Computed values

## Ba4 O8 Ru1 Ti1 (No. 65), -1.5% axial strain along [010] at fixed cross-section
v2-sregTM results
largest spin moment on one atom: 1.340 μB